Calculated properties

| Crystal | Symmetry | Functional | Average plasma frequency [eV] |
|---|---|---|---|
| ScFeSb | F-43m | r²SCAN, from the Fermi surface | 2.15 |
| 1T-SiTe2 | P-3m1 | r²SCAN+D4, from the Fermi surface | 3.37 |
| rhombohedral Li3Pt2F | #166 | r²SCAN+rVV10, from the Fermi surface | 6.16 |
| Ni2TaTe3 | P21/m | r²SCAN+rVV10, from the Fermi surface | 1.92 |
| Lu2Ir2Al | Immm | r²SCAN+rVV10, from the Fermi surface | 3.93 |
| monoclinic Li3Cu4CoO8 | #12 | r²SCAN, from the Fermi surface | 2.25 |
| Ti5SiSb2 | I4/mcm | r²SCAN+rVV10, from the Fermi surface | 2.44 |
| cubic TiFe3 | #221 | r²SCAN, from the Fermi surface | 3.67 |
| tetragonal Li2TiCu | #129 | r²SCAN, from the Fermi surface | 2.96 |
| Chevrel phase HoMo6S8 | - | r²SCAN+rVV10, from the Fermi surface | 1.54 |
| tetragonal Ta3Se2 | #139 | r²SCAN, from the Fermi surface | 4.29 |
| cubic Laves phase ThIr2 | - | r²SCAN, from the Fermi surface | 4.13 |
| Sc2ZrReC4 | Immm | r²SCAN+rVV10, from the Fermi surface | 3.74 |
| tetragonal Ti2Nb3Ga3 | #87 | r²SCAN, from the Fermi surface | 2.81 |
| NiAs-type CoSb | P63/mmc | r²SCAN, from the Fermi surface | 5.51 |
| orthorhombic HfZrPdN | #63 | r²SCAN, from the Fermi surface | 4.08 |